Al2S2Se (C2/m) was studied in HSE06+D3, where its volume equals 21.5 Å³/atom.
monoclinic InAlTe₃(010) (P2₁/c) (12.2 Å thin film) was studied in HSE03, where its CBM depth below vacuum equals 4.52 eV.